Simulation summary

- monoclinic ordered ZnS0.25Se0.25Te0.5 (space group #6): DFT-PBEsol directional harmonic mean hole mass ⟨1/m_h*⟩⁻¹ 0.214 m0
- rhombohedral WNb4Si5 (space group #166): DFT-r2SCAN average DOS within approximately ±0.2 eV of the Fermi level 0.594 states/eV per atom
- orthorhombic GdSrO2Br (space group #63): PBE+U unit-cell parameter a 5.881 angstrom, unit-cell parameter b 13.24 angstrom, c 5.800 angstrom
- Ga5AlN6 (space group Cm): PET-OMat-S (machine-learned potential) V/N 12 Å³ per atom